Simulation summary

- PtSe2, sheet: PBEsol electron affinity 4.35 eV
- PtS4Sn, sheet, in-plane strain: +2%, biaxial: HSE06@PBE electron affinity 4.69 eV
- WMoSe3Te, sheet: PBEsol (remark: doubtful) electron affinity 3.97 eV
- Bi2GeTe4, sheet, at the lattice parameters of MnBi2Te4: PBE electron affinity 4.00 eV